Simulation summary

When Ba2Pd5Bi3 (Ibam) is calculated with r2SCAN+rVV10, the N_5d(EF) of Ba in states/(eV·Ba atom) is 0.56, the N_4d(EF) of Pd in states/(eV·Pd atom) is 0.41, the N_6s(EF) of Bi in states/(eV·Bi atom) is 0.044 and the N_6p(EF) of Bi in states/(eV·Bi atom) is 0.86.
We ran r2SCAN+rVV10 on UOIBr (Pc, no. 7) and found that its electron band mass is 5.30 m_e.
We ran DFT (r2SCAN) on Hf4CoNiAs2 (Pm, no. 6) and found that its stiffness coefficient c11 is 304 GPa, its stiffness coefficient c12 is 102 GPa, its stiffness coefficient c13 is 87.7 GPa, its stiffness coefficient c22 is 264 GPa, its stiffness coefficient c23 is 119 GPa and its stiffness coefficient c33 is 233 GPa.
We ran r2SCAN+U+rVV10 on ZnMnCl6 (P-31m, no. 162) and found that its DOS effective mass md* of the conduction band is 20 m_e, its effective conduction band density of states (300 K) is 2.2e+21 per cm³, its separation between the lowest conduction band and the next one of the same spin is 0.00 eV, its effective mass of a hole (m*h) is 2.7 m_e, its valence band DOS mass is 4.0 m_e and its Nv at 300 K is 2e+20 per cm³.
We ran DFT (r2SCAN) on Ti(CO3)2 (P21/c, no. 14) and found that its stiffness coefficient c46 is 5.1 GPa.
We ran DFT (r2SCAN) on SrMg9Pt2 (I41/amd) and found that its platinum 5d occupation number per atom is 9.5 and its DOS-weighted average of E − EF over occupied Pt 5d states is -3.28 eV.
When Ba3CaGe2O6 (P-3m1) is calculated with DFT (r2SCAN), the DOS effective mass md* of the conduction band is 2.0 m_e, the effective conduction band density of states (300 K) is 6.9e+19 per cm³, the energy distance from the lowest conduction band to the next is 0.00 eV, the effective mass of a hole (m*h) is 1.1 m_e, the valence band DOS mass is 1.2 m_e and the Nv at 300 K is 3.2e+19 per cm³.
We ran DFT (r2SCAN) on Hf2Au3 (P4/nmm, no. 129) and found that its N(EF) with SOC is 0.27 per eV per atom.